Calculated properties

At the HSE06 level, lithium ruthenium fluoride (LiRuF6) in #149 (+1% biaxial strain in the (11-20) plane) shows a relative change in the (11-20) interplanar spacing of -0.561 %.

At the r2SCAN-L level, barium titanium rhodium phosphide (BaTiRhP2) in #22 shows a calculated energy band gap of 0.00 eV.

According to HSE06+D3(BJ), ZrSe2I2 in #12 (+1% biaxial strain in the (001) plane) has a volume of 30.7 A^3/atom.

According to HSE06, silver gold bismuth oxide (AgAuBi2O4) in #12 has an electron band mass of 0.38 m_e.

At the r2SCAN level, B2 PdLi (remark: without LO-TO splitting) shows a top zone-centre optical mode of 377 cm-1.

According to PBEsol, omega-Zr in P6/mmm has an in-plane ρλ product of 12.04 10⁻¹⁶ Ω m² and a ρ × λ parallel to the c axis of 12.82 10⁻¹⁶ Ω m².

At the HSE06 level, cesium rubidium vanadium nitride (CsRbV2N4) in #216 (+1% uniaxial strain along [110]) (remark: without LO-TO splitting) shows a top zone-centre optical mode of 1088 cm-1.

According to HSE06, Sc2Te2Se in Cc (+4.5% shear strain between [010] and [001]) has a calculated energy band gap of 1.19 eV.

At the PET-MAD-S 1.6 (machine-learned potential) level, Ga2S2Te in #9 (remark: without LO-TO splitting) shows a top zone-centre optical mode of 382 cm-1.

According to r2SCAN+SOC, the Zr-Ti-Ag compound ZrTiAg in #107 has a mean density of states in a window of roughly ±0.2 eV centred on EF of 0.598 states/eV per atom and a mean Fermi velocity ⟨vF⟩ of 3.517 10⁵ m/s.

At the PBEsol level, CsYSTe in R3m shows a calculated energy band gap of 1.02 eV.

At the PBEsol+SOC level, the Cr-Ni compound CrNi2 in #194 shows a mean density of states in a window of roughly ±0.2 eV centred on EF of 1.633 states/eV per atom and a maximum absolute local orbital moment of 0.003 Bohr magnetons.

According to PBEsol, zirconium tungsten silicide (Zr2WSi6) in #21 has a min. optical phonon freq. at Γ (imag. as negative) of 107.3 cm-1, an electron-phonon mass enhancement parameter λ of 0.255 and a mean free path of electrons at 300 K of 13.84 nm.

According to WC, A15 Mo3Al in Pm-3n has a volume of 15.1 A^3/atom.

According to r2SCAN, CdZnTe2 in Pmc21 has a largest Zn–ligand distance in the first coordination shell of 2.672 angstrom.

According to PET-MAD-S 1.6 (machine-learned potential), HfIr2Zn in P4/mmm has a bulk modulus B of 219 GPa.

At the PET-MAD-S 1.6 (machine-learned potential) level, Ca3SiO in #74 (+2% biaxial strain in the (001) plane, other dimensions held) shows an E(ε) − E(0) of 7.962 meV atom⁻¹ and a mean in-plane normal stress in the tension-positive convention of 2.924 GPa.

At the r2SCAN level, In5Sn in C2/m (remark: without LO-TO splitting) shows a top zone-centre optical mode of 113 cm-1.

At the r2SCAN level, ZnHg4Se2Te3 in #119 shows a volume of 31.7 A^3/atom.

According to PET-MAD-S 1.6 (machine-learned potential), Mg2GaAsN4 in #31 has a bulk modulus B of 150 GPa.

At the r2SCAN+D3(BJ) level, Y4Se3SCl4 in #42 (+2.25% shear strain between [100] and [001]) shows an E(ε) − E(0) of 0.319 meV atom⁻¹ and a shear stress component of 0.167 GPa.

According to r2SCAN+SOC, Ca2Zn3STe4 in #160 has a calculated energy band gap of 1.40 eV.

At the HSE06 level, Na2SiSeO6 in #146 shows a volume of 10.5 A^3/atom.

At the MACE-MPA-0 (machine-learned potential) level, Y4AsBiSb2 in #65 (-1.2% biaxial strain in the (001) plane) shows a volume of 28.7 A^3/atom.